Q: What does r²SCAN give for a pair made of Mg substituting for Si and B substituting for Si in 4H-SiC (4H polytype, charge -2, C1 symmetry, local vibrational mode: the 2nd highest of 3, in a phonon gap) (remark: its lab check passed, but had no case like this)?
A: The ω_harm is 667 cm-1 and the harmonic wavenumber ν̃ after ¹¹B → ¹⁰B isotope substitution of the defect boron atom is 672 cm-1.

Task: estimate the RPBE result for a single Mg adatom at a triangular-microfacet step edge (B step) on the (111) face of Pd (remark: the same calculation in r2SCAN+rVV10 missed its lab check on metal adatoms; the slab's magnetism may be an artefact).
Answer: adsorption energy at the base of the step, with respect to an isolated atom (negative means binding) -2.891 eV

Q: What does DD-r²SCAN give for Ga on Al's site next to N on O's site in θ-Al2O3 in C2/m (in its lowest form at each charge) (remark: the supercell may bias an open shell's anisotropy; not checked against measurements)?
A: The dE_f/dε for biaxial strain in the (001) plane, tension positive, q = 0 is -124 meV/% and the dE_f/dε (uniaxial stress ∥ [100], tensile ε > 0, q = 0) is -41 meV/%.

Q: What does r²SCAN give for Zn2SnO4 (P4122) with a 3.12% Sb fraction on the Zn sublattice (7.7×10²⁰ cm⁻³) (periodic array of neutral dopants, site beside 4 O, at the undoped r2SCAN lattice, site symmetry 2) (remark: not checked against measurements)?
A: The (E_F − E_CBM)_SOC − (E_F − E_CBM)_noSOC for the rigid-band pristine host with the same number of electrons is 0.000 eV.